According to r2SCAN, the (100) surface of cubic Co21Ga2B6 (Fm-3m) (a half layer of Ga termination above B) has a tensile surface stress averaged over directions of 1.3 N/m.
According to r2SCAN, the (001) surface of orthorhombic BaSr2Ga4 (Immm) (Sr termination above Ga) has a tensile surface stress averaged over directions of 0.9 N/m.
At the r2SCAN level, the (110) surface of fergusonite LaNbO4 (C2/c) (ending in La over O) shows a tensile surface stress averaged over directions of 1.2 N/m.
According to r2SCAN, the (001) surface of tetragonal AgRuO4 (I41/a) (2 O termination above AgRu, pattern: 1 of 2 that end so) has a tensile surface stress averaged over directions of 0.8 N/m.
At the r2SCAN+rVV10 level, the (010) surface of In3AsP2 (Cc) (ending in In2AsP over In2P2) shows a tensile surface stress averaged over directions of 0.6 N/m.
According to r2SCAN, the (100) surface of TiAuIn (F-43m) (ending in half a plane of Au over TiIn) has a tensile surface stress averaged over directions of 1.5 N/m.
At the r2SCAN level, the (110) surface of orthorhombic ordered ScSe0.75S0.25 (Cmmm) (a half layer of Se termination above 2 Sc) shows a tensile surface stress averaged over directions of 1.5 N/m.
According to r2SCAN, the (10-2) surface of monoclinic AgPO3 (P21/c) (O termination above O and AgO) has a tensile surface stress averaged over directions of 0.5 N/m.
At the r2SCAN level, the (101) surface of HoPd2Ge2 (I4/mmm) (ending in half a plane of Ho over Pd) shows a tensile surface stress averaged over directions of 1.0 N/m.
According to r2SCAN, the (101) surface of tetragonal Mn3Pt (I4/mmm) (a half layer of Mn termination above Mn and Pt) has a tensile surface stress averaged over directions of 1.6 N/m.
At the r2SCAN+rVV10 level, the (102) surface of tetragonal MgCdZn2Se4 (I-42m) (MgCdZn2Se4 termination above MgCdZn2Se4) shows a tensile surface stress averaged over directions of 0.2 N/m.
At the r2SCAN+rVV10 level, the (201) surface of orthorhombic Sr3AlAs3 (Cmce) (Sr termination above As, Sr, As, Al, Sr, As and Sr) shows a tensile surface stress averaged over directions of 0.5 N/m.
According to r2SCAN+rVV10, the (10-1) surface of BaSrTiSe4 (P21/m) (ending in Sr over Se) has a tensile surface stress averaged over directions of 0.2 N/m.
According to r2SCAN+rVV10, the (111) surface of tetragonal K2PtBr4 (P4/mmm) (Br termination above K2PtBr2) has a tensile surface stress averaged over directions of 0.2 N/m.
According to r2SCAN, the (010) surface of CaBi2RhO6 (P21/c) (ending in half a plane of O over O, BiO, CaRh, BiO, O, 2 O and O) has a tensile surface stress averaged over directions of 0.7 N/m.
At the r2SCAN+rVV10 level, the (001) surface of tetragonal In2GeSe (I-42d) (a half layer of In termination above GeSe) shows a tensile surface stress averaged over directions of 0.4 N/m.
According to r2SCAN+rVV10, the (10-10) surface of trigonal Sn3Te2Se (P-3m1) (Sn (out of SnTe) termination above Te (out of SnTe) and SnSe) has a tensile surface stress averaged over directions of 0.1 N/m.
According to r2SCAN, the (001) surface of tetragonal BaAu3Ge (P4/nmm) (a half layer of Ba termination above Au) has a tensile surface stress averaged over directions of 0.1 N/m.
According to r2SCAN+rVV10, the (100) surface of orthorhombic La2NiBi (Pnma) (Bi termination above La and Ni) has a tensile surface stress averaged over directions of 0.6 N/m.
At the r2SCAN level, the (112) surface of YCoIn5 (P4/mmm) (ending in 2 In over YCoIn) shows a tensile surface stress averaged over directions of 2.1 N/m.
At the r2SCAN level, the (100) surface of orthorhombic Na2Mg2NiH6 (Pnma) (2 H termination above Na) shows a tensile surface stress averaged over directions of 0.3 N/m.
According to r2SCAN, the (010) surface of orthorhombic BaBi2O5 (Cmcm) (3 O termination above 2 Bi) has a tensile surface stress averaged over directions of 1.3 N/m.
According to r2SCAN, the (101) surface of primitive tetragonal YRh4B4 (a half layer of Y termination above B) has a tensile surface stress averaged over directions of 2.8 N/m.
According to r2SCAN, the (100) surface of orthorhombic ZrCuGe (Pnma) (Zr termination above Cu) has a tensile surface stress averaged over directions of -0.3 N/m.